At the r2SCAN+rVV10 level, InCuY₂Se₄ (Cmcm, #63) shows a me*[100] of 0.28 m₀, a me*[010] of 0.79 m₀ and a me*[001] of 6.0 m₀.

At the r2SCAN+rVV10 level, Ag₂NaSbS₄ (I-42m, #121) shows an electron mass m* in the basal (ab) plane of 0.28 m₀ and a me*[001] of 0.22 m₀.

According to r²SCAN, AuLaOS (P2₁, #4) has a me*[010] of 0.87 m₀, a me*[100] of 1.2 m₀ and an electron effective mass perpendicular to the ab plane of 26 m₀.

According to r2SCAN+U, CaNiSi2O6 (C2/c) has a me*[010] of 23 m₀ and a me*[100] of 35 m₀.

At the r²SCAN level, K₂CmF₇ (C2/c, #15) shows a me* (3° from [001]) of 7.1 m₀ and a me*[010] of 12 m₀.

At the r2SCAN+rVV10 level, Pu₃NpK₄S₈ (R-3m, #166) shows an electron mass m* in the basal (ab) plane of 8.0 m₀.

According to r2SCAN+U, TlNiTeO6 (P42nm) has an electron mass m* in the basal (ab) plane of 4.6 m₀ and a me*[001] of 4.5 m₀.

At the r2SCAN+rVV10 level, InSb₂S₄F (C2/m, #12) shows a me* (4° from [001]) of 0.30 m₀, a me*[010] of 0.36 m₀ and a CB effective mass me* at 4° from the a* direction of 0.75 m₀.

According to r2SCAN+rVV10, UCoKSe₃ (Cmcm, #63) has a me*[001] of 3.2 m₀, a me*[100] of 3.9 m₀ and a me*[010] of 4.4 m₀.

According to r2SCAN+rVV10, C₃₈H₁₈O₁₂S₂ (P-1, #2) has an electron effective mass at 16° from [11−1] of 1.8 m₀, an effective electron mass at 20° to the b* axis of 5.9 m₀ and an electron effective mass along a direction 19° from [100] of 18 m₀.

According to r2SCAN+rVV10, In₃AsTeSe₂ (Cm, #8) has a me*[010] of 0.097 m₀, an electron effective mass perpendicular to the ab plane of 0.12 m₀ and a me*[100] of 0.15 m₀.

According to r2SCAN+rVV10, C₁₁H₁₀Cu₂I₂N₂S (P-1, #2) has a me*[100] of 0.81 m₀ and an electron effective mass at 12° from [011] of 22 m₀.

According to r2SCAN+U, CoCu₃Cs₂F₁₀ (P-1, #2) has a me* (10° from [001]) of 4.5 m₀, a CB effective mass me* at 9° from the a* direction of 5.0 m₀ and a conduction-band effective mass at 18° to the b direction of 18 m₀.

According to r2SCAN+rVV10, CoSCl (C2/m, #12) has a me* (5° from [001]) of 0.47 m₀, a me*[010] of 1.0 m₀ and a CB effective mass me* at 5° from the a* direction of 2.4 m₀.

According to r2SCAN+rVV10, BiAl₂Sb (I-42d, #122) has an electron mass m* in the basal (ab) plane of 0.079 m₀ and a me*[001] of 0.081 m₀.

According to r2SCAN+U, Cr₂CdAcO₈ (I-4m2, #119) has an electron mass m* in the basal (ab) plane of 2.2 m₀ and a me*[001] of 2.5 m₀.

At the r2SCAN+rVV10 level, AlCsP₂Se₂S₅ (C2, #5) shows an electron effective mass at 6° from [101] of 0.33 m₀, an electron effective mass at 20° from [10−1] of 3.7 m₀ and a me*[010] of 4.3 m₀.

At the r2SCAN+U level, VAsO₂Cl (P2₁/m, #11) shows a me* (8° from [001]) of 1.2 m₀, a me*[010] of 1.5 m₀ and a CB effective mass me* at 8° from the a* direction of 2.4 m₀.

At the r2SCAN+U level, V5O6(BO3) (Cmc21) shows a me*[001] of 16 m₀ and a me*[100] of 28 m₀.

According to r2SCAN+rVV10, C₂₂H₁₀Cl₄N₂ (P-1, #2) has an electron effective mass along a direction 13° from [100] of 1.6 m₀, an effective electron mass at 14° to the b* axis of 3.9 m₀ and a me* at 14° from the ab-plane normal of 12 m₀.

According to r2SCAN+rVV10, AlInZnSe₄ (I-4, #82) has an electron mass m* in the basal (ab) plane of 0.18 m₀ and a me*[001] of 0.25 m₀.

At the r²SCAN level, TlScSe₂O₈ (C2/m, #12) shows a me*[010] of 0.68 m₀, an electron effective mass along a direction 8° from [100] of 1.0 m₀ and a me* at 8° from the ab-plane normal of 3.5 m₀.

According to r2SCAN+U, lithium titanium pyrophosphate (LiTiP₂O₇) (P2₁, #4) has an electron effective mass along a direction 3° from [100] of 8.1 m₀ and a me*[010] of 26 m₀.

According to r2SCAN+rVV10, C₁₇H₁₅BrOS (P2₁, #4) has an electron effective mass along a direction 3° from [100] of 5.2 m₀, a me*[010] of 33 m₀ and a me* at 3° from the ab-plane normal of 35 m₀.

According to r2SCAN+rVV10, C₁₅H₁₇Cl₂NO (Cc, #9) has a CB effective mass me* at 5° from the a* direction of 1.7 m₀, a me* (5° from [001]) of 2.6 m₀ and a me*[010] of 2.6 m₀.

At the r2SCAN+rVV10 level, C₅H₅F₃N₂O₃ (P2₁/c, #14) shows an electron effective mass along a direction 2° from [100] of 2.3 m₀, a me*[010] of 11 m₀ and a me* at 2° from the ab-plane normal of 12 m₀.

At the r²SCAN level, Bi4(BO3)4(O2) (P-1) shows an electron effective mass at 8° from [1−1−1] of 0.83 m₀, an electron effective mass at 15° from [1−11] of 1.6 m₀ and an electron effective mass at 25° from [111] of 6.7 m₀.

According to r2SCAN+rVV10, Ba6PN2F3 (C2/m) has a me* (15° from [001]) of 0.58 m₀, a CB effective mass me* at 15° from the a* direction of 0.64 m₀ and a me*[010] of 0.68 m₀.

At the r2SCAN+rVV10 level, ordered RbBa₀.₅Sr₀.₅Cl₃ (P2₁/c, #14) shows a me* at 11° from the ab-plane normal of 0.45 m₀ and a conduction-band effective mass normal to that direction of 0.44 m₀.

At the r²SCAN level, Zr₃Am₄O₁₂ (P-1, #2) shows an electron effective mass at 3° from [01−1] of 4.4 m₀, an electron effective mass at 8° from [011] of 17 m₀ and a CB effective mass me* at 8° from the a* direction of 24 m₀.

According to r²SCAN, Dion–Jacobson Nb₂BiRbO₇ has a me*[001] of 0.52 m₀ and a me*[010] of 0.67 m₀.

At the r2SCAN+rVV10 level, InCdF₃ (C2/m, #12) shows a me* (19° from [001]) of 0.42 m₀, a me*[010] of 0.56 m₀ and a CB effective mass me* at 19° from the a* direction of 0.91 m₀.